r²SCAN+U run on monoclinic KTh₂V₃O₁₂ in C2/c finished: net magnetic moment μ = 0.00 Bohr magnetons per atom
r²SCAN run on Sc8Ti9SnB36 in R-3m finished: net magnetic moment μ = 0.00 Bohr magnetons per atom
HSE06 run on orthorhombic zinc germanium nitride in Pna2₁ finished: net magnetic moment μ = 0.00 Bohr magnetons per atom
r²SCAN run on sigma-phase Nb₂Os finished: net magnetic moment μ = 0.00 Bohr magnetons per atom
r²SCANh run on monoclinic CdZn₁₁Mo₁₂O₄₈ in C2 finished: net magnetic moment μ = 0.00 Bohr magnetons per atom
r²SCANh run on MoBe4Cd3Sn8P16 in I-4 finished: net magnetic moment μ = 0.00 Bohr magnetons per atom
r²SCAN+rVV10 run on triclinic Y₁₂SnSi₄S₂₈ in P1 finished: net magnetic moment μ = 0.00 Bohr magnetons per atom
HSE06 run on triclinic Mg₇CdAl₈O₈N₈ in P1 finished: net magnetic moment μ = 0.00 Bohr magnetons per atom
r²SCAN run on cubic Y₂CdIn in Fm-3m finished: net magnetic moment μ = 0.00 Bohr magnetons per atom
r²SCAN run on orthorhombic Y₁₆RhSi₃₁ in Fmm2 finished: net magnetic moment μ = 0.00 Bohr magnetons per atom
GGA-PBEsol run on monoclinic Sc₃NiSi₃ in C2/m finished: net magnetic moment μ = 0.00 Bohr magnetons per atom
HSE06 run on tetragonal Zn₄TeSe₂S in I-42m finished: net magnetic moment μ = 0.00 Bohr magnetons per atom
r²SCAN run on LaAl4 in I4/mmm finished: net magnetic moment μ = 0.00 Bohr magnetons per atom
r²SCAN+rVV10 run on Ta4BS5 in C2/m finished: net magnetic moment μ = 0.00 Bohr magnetons per atom
r²SCAN run on tetragonal WRh₂Zn in P4/mmm finished: net magnetic moment μ = 0.00 Bohr magnetons per atom
r²SCAN run on Y2Co3Ru3B4 in P6/mmm finished: net magnetic moment μ = 0.00 Bohr magnetons per atom